crystal  symmetry  case  theory  softest optical mode frequency at q = 0 (negative if unstable) [cm-1]
orthorhombic GeS  Pnma  -0.8% uniaxial strain along [001]  rVV10  40.21